DFT results

We ran HSE on Ta on Hf's site near the interface of monoclinic HfO2(001) on amorphous SiO2 (interface 2 + 1.0 Å into m-HfO2, 7 oxygen neighbours) (remark: one site in one model; this method missed its lab check) and found that its transition level above valence band of amorphous SiO2 (0/-1) is 6.29 eV and its transition level below conduction band of amorphous SiO2 (0/-1) is 1.18 eV.